Simulation summary

Crystal	Space group	Functional	Result
Cs5PTe	P4/mmm	r²SCAN+rVV10	electrons per atom (filled shells, Cs 5p) 6.0; band centre from the valence band top (filled shells, Cs 5p) -10.31 eV; electrons per atom (filled shells, P 3p) 4.8; band centre from the valence band top (filled shells, P 3p) -0.56 eV; electrons per atom (filled shells, Te 5s) 1.9; band centre from the valence band top (filled shells, Te 5s) -10.77 eV
Cs5GaBr6	C2/m	r²SCAN+rVV10	field gradient Vzz (Ga) 0.23 ×10²¹ V/m²; field gradient's asymmetry (Ga) 0.17; quadrupole coupling size (Ga) 0.947 MHz; highest NQR line (Ga) 0.476 MHz
C$_{14}$H$_9$BrN$_2$O$_2$	P2$_1$	r²SCAN+rVV10	electrons per atom (filled shells, C 2p) 2.7; band centre from the valence band top (filled shells, C 2p) -4.88 eV; electrons per atom (filled shells, H 1s) 0.7; band centre from the valence band top (filled shells, H 1s) -5.87 eV; electrons per atom (filled shells, O 2p) 4.4; band centre from the valence band top (filled shells, O 2p) -5.37 eV
AgTa$_2$O$_6$	P4/mmm	DFT (r2SCAN)	resistivity times mean free path along worst axis 115 ×10⁻¹⁶ Ω m²; spin polarisation of current -100 %
Fe6Al5	C2/m	DFT (r2SCAN)	formation energy -0.2 eV/atom
Cu$_{11}$As$_3$	Amm2	DFT (r2SCAN)	states at the Fermi level 0.19 per eV per atom
Rb$_3$Zn$_2$MnF$_9$	P$\bar{3}$m1	r²SCAN+U	electrons per atom (filled shells, F 2p) 5.8; band centre from the valence band top (filled shells, F 2p) -3.88 eV
ordered Ba$_{0.5}$Ca$_{0.5}$TiN$_2$	P4mm	DFT (r2SCAN)	field gradient Vzz (Ba) 11.1 ×10²¹ V/m²; field gradient's asymmetry (Ba) 0.00; quadrupole coupling size (Ba) 63.5 MHz; highest NQR line (Ba) 31.7 MHz; field gradient Vzz (Ca) 1.66 ×10²¹ V/m²; field gradient's asymmetry (Ca) 0.00
TaPd$_6$Al	P4/mmm	DFT (r2SCAN)	volume 15 Å³/atom
Zr$_4$GaN$_2$	Cmcm	DFT (r2SCAN)	reflectance (450 nm) 47 %; reflectance (550 nm) 48 %; reflectance (633 nm) 50 %; reflectance (650 nm) 50 %
CeOAt	P4/nmm	r²SCAN+rVV10	electron density of states mass 4.9 m_e; effective density of conduction states at 300 K 2.7e+20 per cm³; distance to the next conduction band of its spin 0.00 eV; hole density of states mass 41 m_e; effective density of valence states at 300 K 6.6e+21 per cm³; distance to the next valence band of its spin 0.00 eV
La$_4$PdPt$_3$	Pmm2	DFT (r2SCAN)	electrons per atom (filled shells, La 5d) 2.1; band centre from the Fermi level (filled shells, La 5d) -2.59 eV; electrons per atom (filled shells, La 4f) 0.2; band centre from the Fermi level (filled shells, La 4f) -2.49 eV; electrons per atom (filled shells, Pd 4d) 9.2; band centre from the Fermi level (filled shells, Pd 4d) -3.34 eV
AgCuF6Rb	#5	r²SCAN shifted to the HSE06 gap	refractive index at long wavelengths 1.61; electronic permittivity 2.59; refractive index at 589 nm 1.68; birefringence at long wavelengths 0.173; birefringence at 589 nm 0.227; onset of direct absorption at 1 per μm 2.64 eV
C12H8Cl2N2O2Os	Pc	r²SCAN+rVV10	hole mass (along c) 4.2 m_e; hole mass (along b) 25 m_e
ordered Ta$_{0.5}$Nb$_{0.5}$Fe	P4/mmm	DFT (r2SCAN)	mean Bader charge (Ta) 0.81 e; mean Bader charge (Nb) 0.81 e; mean Bader charge (Fe) -0.81 e
RbCeTeCl$_2$	Cmcm	r²SCAN+rVV10	electron density of states mass 1.5 m_e; effective density of conduction states at 300 K 4.5e+19 per cm³; distance to the next conduction band of its spin 0.60 eV; hole density of states mass 26 m_e; effective density of valence states at 300 K 3.3e+21 per cm³; distance to the next valence band of its spin 1.16 eV